Calculated properties

r2SCAN + T-matrix predicts that interstitial Mg in beta-Si3N4 in P63/m (charge +2) (remark: not checked against measurements; the defect's scattering is probably a little low; a charged defect's resonance can depend on the cell's size; this method makes the pure crystal's conductivity far too high; rough, as an atom is too loosely held to be harmonic) has a f_res,min from the phonon scattering phase shifts, sharp or broad resonance of 3.0 THz.
optB88-vdW//rev-vdW-DF2 gives CH3CC adsorbed on the Al/Cu-terminated (001) surface of η2-CuAl, indexed with b < c < a (remark: the same calculation in rev-vdW-DF2 missed its lab check) a formation energy ΔEf with respect to gaseous CH4 and H2 of 3.71 eV.
rev-vdW-DF2 gives an ordered monolayer of the phosphonic acid C4H11O3P (R-PO(OH)2 → RPO3H* + H*, R = butyl, H* on a surface anion) on bare (100)-oriented MgO surface (molecular coverage 4.55 nm⁻², 2 per periodic cell) (remark: this kind of calculation missed its lab check; such changes were mostly too negative; protons moved, so the layer isn't quite the equation's product; the molecules pull a cation off the surface, and may etch it) a change in work function after coating, taken as the vacuum-level step with band bending neglected of -0.68 eV.
r2SCAN+rVV10//rev-vdW-DF2 predicts that the formation of HCO* and OH* from HCOOH* on molybdenum (110) precovered with N(CH3)2 at an areal density of 2.7 × 10¹⁴ cm⁻² (cell cross-section 1.12 nm^2) (remark: not checked against measurements) has a ΔrE for separately adsorbed species of -1.69 eV.
DFT-r2SCAN predicts that an O atom (bonded to 1 Ga and 2 Zn; to 1 Ga and 3 Zn without the defect; 2.80 Å from the defect) at interstitial H (charge +1; as a hydroxyl; nearest metals Zn at 2.4 Å, Zn at 2.5 Å, Ga at 2.6 Å, Zn at 2.7 Å and Ga at 3.4 Å) in amorphous Ga-Zn oxide (Ga:Zn = 1:2) (remark: such values missed their lab check; a learned potential made the glass; includes a lasting rearrangement of the glass) has a NQCC C_Q for ¹⁷O of -3.52 MHz and an asymmetry parameter η of the electric field gradient tensor of 0.86.
RPBE//r2SCAN+rVV10 predicts that the etch step (*O)3Si(OH) + HF(g) + NH3(g) → (*O)2SiF(OH) + *OH + NH3(g) (HF breaking the Si-O back bond, with NH3 as the proton's relay) on a-SiO2 surface, OH coverage 4.1 nm⁻² (at one SiO₄ unit with initial-state Si–O distances of 1.59, 1.61, 1.64 and 1.65 Å, lateral cell area 1.45 nm²) (remark: not checked against measurements; a proton is already shared or passed in the adsorbed state; one patch of a glass that a learned potential made; one site of one small amorphous model; the surface is metastable, as it has a lower form) has a total adsorption energy of both molecules before reaction, negative if bound of -1.20 eV.
PBE0-D3(BJ)//ωB97X-D3(BJ) gives the gas-phase protolysis WH2Cp2 + PH3 → WH2(PH2)Cp + CpH (remark: the same calculation in ωB97M-V missed its lab check on activation energies) a TS enthalpy at 298 K relative to separated reactants (singlet pathway, step 1 of 2) of 155.6 kJ mol⁻¹.
r2SCAN+rVV10 predicts that a freestanding corundum-type Al2O3 (α phase, R-3c) nanosheet with (0001) faces and a thickness of 7 cation layers (indices on the 4.8×4.8×13.0 Å cell, (2×2) cell, no passivation, 1 substitutional Y on Al per 78 Å² supercell, dopants at mid-slab) (remark: not checked against measurements) has a mean doping-induced bond-vector change in cation layer 1 from the surface, averaged over both faces of 0.01 Å, a mean doping-induced bond-vector change in cation layer 2 from the surface, averaged over both faces of 0.02 Å, a mean doping-induced bond-vector change in cation layer 3 from the surface, averaged over both faces of 0.05 Å and a mean doping-induced bond-vector change in cation layer 4 from the surface, averaged over both faces of 0.11 Å.